Simulation summary

When a neutral Sb interstitial in Ba2AuSb [P4/mmm] (32-atom cell) is calculated with r2SCAN (remark: doubtful), the density of states within about 0.4 eV of the Fermi energy is 0.393 states/eV per atom. We ran r2SCAN+SOC on a calcium-for-lanthanum substitution (Ca_La) in tetragonal LaPPd5 [P4/mmm] (1 in 4) and found that its density of states within about 0.4 eV of the Fermi energy is 0.328 states/eV per atom. We ran SOGGA on hexagonal GdPd2Si3 [P6/mmm] and found that its density of states within about 0.4 eV of the Fermi energy is 0.516 states/eV per atom, its spin polarisation in the vicinity of the Fermi level is -28.15 % and its maximum local spin moment is 6.742 μ_B. We ran HISS on a lutetium-for-scandium substitution (Lu_Sc) in full-Heusler InNi2Sc (1 in 8) and found that its density of states within about 0.4 eV of the Fermi energy is 0.423 states/eV per atom. When a neutral vacant silicon site (Va_Si) (site 5 of 5) in orthorhombic CSi5 [Cmc21] (60-atom cell) is calculated with GFN1-xTB (tight binding), the density of states within about 0.4 eV of the Fermi energy is 0.160 states/eV per atom. We ran HSE06 on a neutral Ti-on-Cu antisite (next to 4 Co, 4 Cu and 6 Ti) in Ti4CoCu3 [I4mm] (32-atom cell) and found that its density of states within about 0.4 eV of the Fermi energy is 0.584 states/eV per atom. We ran r2SCAN+D3(BJ) on a sulfur-for-tellurium substitution (S_Te) in tetragonal TeV2 [P4/nmm] (1 in 8) and found that its density of states within about 0.4 eV of the Fermi energy is 0.769 states/eV per atom. When a chromium-for-aluminum substitution (Cr_Al) in CaF2-type Al2Pt (1 in 16) is calculated with PBEsol, the density of states within about 0.4 eV of the Fermi energy is 0.412 states/eV per atom, the spin polarisation in the vicinity of the Fermi level is -1.76 %, the total magnetization of the cell is 3.395 μ_B and the maximum local spin moment is 3.033 μ_B. We ran PBEsol on Hf4Ni3P8 [P-4m2] and found that its density of states within about 0.4 eV of the Fermi energy is 0.398 states/eV per atom. We ran PBEsol on a cadmium-for-aluminum substitution (Cd_Al) in tetragonal AlCo4Fe3 [P4/mmm] (1 in 4) and found that its density of states within about 0.4 eV of the Fermi energy is 0.644 states/eV per atom, its total magnetization of the cell is 56.13 μ_B and its maximum local spin moment is 2.785 μ_B. We ran r2SCAN+SOC on a neutral boron interstitial (B_i) in cubic Ge6Os7Yb4 [Im-3m] (34-atom cell) and found that its density of states within about 0.4 eV of the Fermi energy is 1.991 states/eV per atom. We ran LAK on monoclinic Al8FeMnPd4 [P2/m] and found that its density of states within about 0.4 eV of the Fermi energy is 0.336 states/eV per atom, its spin polarisation in the vicinity of the Fermi level is -12.63 % and its maximum local spin moment is 3.581 μ_B. We ran SOGGA on a neutral Ti vacancy (8-fold site) in Ti5Pt3 [P63/mcm] (32-atom cell) and found that its density of states within about 0.4 eV of the Fermi energy is 1.199 states/eV per atom. When Sn4S7Te [Pm] is calculated with r2SCAN+rVV10, the density of states within about 0.4 eV of the Fermi energy is 0.087 states/eV per atom. We ran PBEsol on tetragonal AuCo2Hf5 [I4/mcm] and found that its density of states within about 0.4 eV of the Fermi energy is 1.010 states/eV per atom. When a phosphorus-for-sulfur substitution (P_S) (site 2 of 3) in orthorhombic MoS3SeV [Pmm2] (1 in 12) is calculated with optB86b-vdW, the density of states within about 0.4 eV of the Fermi energy is 0.450 states/eV per atom. We ran HSE06 on triclinic B8Mn7V [P-1] (middle pair) and found that its density of states within about 0.4 eV of the Fermi energy is 0.268 states/eV per atom, its spin polarisation in the vicinity of the Fermi level is -10.15 %, its total magnetization of the cell is 36.73 μ_B and its maximum local spin moment is 3.019 μ_B. When a platinum-for-cobalt substitution (Pt_Co) (next to 8 Si) in tetragonal Co3Si5V [I-4m2] (1 in 12) is calculated with LDA, the density of states within about 0.4 eV of the Fermi energy is 0.327 states/eV per atom. When Sc3Se [Pnma] is calculated with r2SCAN+SOC, the density of states within about 0.4 eV of the Fermi energy is 0.930 states/eV per atom. When a zinc-for-gallium substitution (Zn_Ga) in tetragonal FeGa2Ni [P4/mmm] (1 in 16) is calculated with r2SCAN+rVV10, the density of states within about 0.4 eV of the Fermi energy is 0.434 states/eV per atom. We ran HSE06 on a neutral bismuth-on-tin antisite (Bi_Sn) in trigonal Ba3BiO9Sn2 [P-3m1] (30-atom cell) and found that its density of states within about 0.4 eV of the Fermi energy is 0.073 states/eV per atom. When tetragonal CTi2 [I41/amd] is calculated with HSE06, the density of states within about 0.4 eV of the Fermi energy is 0.315 states/eV per atom. We ran r2SCAN+rVV10 on a gold-for-rhodium substitution (Au_Rh) in tetragonal Cu3Mg4Rh [P4/mmm] (1 in 4) and found that its density of states within about 0.4 eV of the Fermi energy is 0.342 states/eV per atom. We ran HSEsol on a neutral vacant strontium site (Va_Sr) in tetragonal AgO2Sr [P4/mmm] (32-atom cell) and found that its density of states within about 0.4 eV of the Fermi energy is 0.172 states/eV per atom.